Calculated properties

CaMg3H8 in Immm by r²SCAN → transverse elastic wave velocity in the polycrystal 4.222 km/s, Debye characteristic temperature from elastic data 623.1 K
Al2InGaO6 in R3 by PBEsol → transverse elastic wave velocity in the polycrystal 4.363 km/s, Debye characteristic temperature from elastic data 678.0 K